Calculated properties

According to HSE06, Zn5S3SeTe (space group R3m) (+1.5% biaxial strain in the (10-10) plane) has a calculated lowest direct band-gap energy E$_{dir}$ of 0.960 eV, an E$_{strain}$ of 3.693 meV/atom and an average in-plane stress (σ$_{xx}$ + σ$_{yy}$)/2 (tensile > 0) of 1.745 GPa.

According to r²SCAN-L, Mo$_3$B$_4$ (space group Immm, orthorhombic) has an E$_f$ of -0.38 eV atom⁻¹.

According to r2SCAN, Co$_2$CaSi$_2$ (space group I4/mmm, tetragonal) (-1.2% isotropic strain within the (001) plane) has a D(E) averaged from about 0.2 eV below to about 0.2 eV above E$_F$ of 0.339 states/eV per atom, an E$_{strain}$ of 3.764 meV/atom and an average in-plane stress (σ$_{xx}$ + σ$_{yy}$)/2 (tensile > 0) of -3.493 GPa.

According to PBEsol, NbZr$_2$ScO$_8$ (space group I$\bar{4}$, tetragonal) has an electron effective mass of 1.71 m_0.

At the HSE06 level, Al$_3$PSb$_2$ (space group Imm2, orthorhombic) (+4.5% isotropic strain within the (001) plane) shows a calculated lowest direct band-gap energy E$_{dir}$ of 1.465 eV.

According to r2SCAN, NbZrN$_2$ (space group Pmma, orthorhombic) has a crystallographic density D$_x$ of 7.773 g cm⁻³, a nearest-neighbor distance averaged over all atoms of 2.249 Å, an a-axis lattice constant of 5.529 Å, a unit cell dimension b of 3.075 Å, a lattice constant c of 5.331 Å and an average distance from the Nb site to its 6 nearest neighbors of 2.251 Å.

At the WC level, NbHfCN (space group Pmma, orthorhombic) (remark: doubtful: it includes the strain energy of another functional's geometry) shows an E$_f$ of -1.07 eV atom⁻¹.

According to MACE-MPA-0 (machine-learned potential), SnLaAl (space group P4/nmm, tetragonal) has a frequency of the lowest Γ-point optical mode (negative values denote imaginary frequencies) of 34.12 cm^-1.